First-principles data

Al2ScCd in I4/mmm by r²SCAN-L => density of states within about 0.4 eV of the Fermi energy 0.538 states/eV per atom
MoIrSi in Pnma, As substituting for Si, 1 in 8 by HSE (remark: doubtful: the cell isn't fully relaxed) => density of states within about 0.4 eV of the Fermi energy 0.492 states/eV per atom
Ga1 Hf1 Ti1 Zn1 in I-4m2, no. 119, neutral V_Hf, 32-atom cell by GGA-PBEsol => density of states within about 0.4 eV of the Fermi energy 0.788 states/eV per atom
Ba1 Pd1 Si3 in I4mm, no. 107, Sb_Si (5-fold site), 1 in 15 by HSE => density of states within about 0.4 eV of the Fermi energy 0.284 states/eV per atom
RhPdCuIn in F-43m, neutral Rh-on-Cu antisite, 32-atom cell by LDA => density of states within about 0.4 eV of the Fermi energy 0.530 states/eV per atom
Fe2 Te1 in P-3m1, no. 164, In_Fe (10-fold site), 1 in 16 by LDA => density of states within about 0.4 eV of the Fermi energy 1.054 states/eV per atom, near-EF spin polarization -22.83 %, net spin magnetic moment per cell 34.32 Bohr magnetons, largest atomic spin magnetic moment 2.462 Bohr magnetons
Cu4 Hf1 Zn1 in F-43m, no. 216 by HSE => density of states within about 0.4 eV of the Fermi energy 0.204 states/eV per atom
Hf1 Nb2 S8 Sn1 in P2/m, no. 10 by r²SCAN+D3(BJ) => density of states within about 0.4 eV of the Fermi energy 0.417 states/eV per atom
Al2 Cu1 Mo5 in P-4m2, no. 115, neutral V_Cu, 32-atom cell by r²SCAN+SOC => density of states within about 0.4 eV of the Fermi energy 0.580 states/eV per atom
Au3 Co1 Ni2 Sn6 in C2/m, no. 12 by v2-sregTM => density of states within about 0.4 eV of the Fermi energy 0.478 states/eV per atom
Al3 C3 Hf4 Ti2 in C2/c, no. 15, Ge_C (site 2 of 2), 1 in 6 by GGA-PBEsol => density of states within about 0.4 eV of the Fermi energy 0.437 states/eV per atom
C1 In1 Zr6 in R-3, no. 148 by optB88-vdW => density of states within about 0.4 eV of the Fermi energy 1.018 states/eV per atom
Hf5 N6 Y1 in C2/m, no. 12, neutral V_Hf (site 1 of 3), 36-atom cell by r²SCAN+SOC => density of states within about 0.4 eV of the Fermi energy 0.206 states/eV per atom
Nb2 Se7 Te1 W2 in P1, no. 1 by optB88-vdW => density of states within about 0.4 eV of the Fermi energy 0.509 states/eV per atom
In2 Ti1 Zn1 in P4/mmm, no. 123, Li_Zn, 1 in 8 by r²SCAN+SOC => density of states within about 0.4 eV of the Fermi energy 0.357 states/eV per atom
Co1 Si3 Zr3 in C2/m, no. 12 by HSE12s => density of states within about 0.4 eV of the Fermi energy 0.376 states/eV per atom
CaC2-type YC2, Cl_C, 1 in 16 by HSE => density of states within about 0.4 eV of the Fermi energy 0.203 states/eV per atom
Al1 Pt6 Zn8 in R-3, no. 148 by HSE => density of states within about 0.4 eV of the Fermi energy 0.323 states/eV per atom
Ga1 Zn1 Zr4 in P4/mcc, no. 124 by r²SCAN+D3(BJ)-ATM => density of states within about 0.4 eV of the Fermi energy 1.081 states/eV per atom
Y2IrNiAl in Imm2 by HISS => density of states within about 0.4 eV of the Fermi energy 0.509 states/eV per atom
NbCoP in P31m, neutral Nb vacancy, 27-atom cell by AM05 => density of states within about 0.4 eV of the Fermi energy 0.796 states/eV per atom
Pd2 Sr1 Zn1 in C2/m, no. 12, neutral V_Zn (site 2 of 2), 36-atom cell by r²SCAN => density of states within about 0.4 eV of the Fermi energy 0.329 states/eV per atom
CaNb6Sn6 in P6/mmm, In substituting for Sn (site 1 of 3), 1 in 12 by r²SCAN+SOC => density of states within about 0.4 eV of the Fermi energy 0.534 states/eV per atom
Ag1 Sn5 Sr2 in I4mm, no. 107 by HSE03 => density of states within about 0.4 eV of the Fermi energy 0.369 states/eV per atom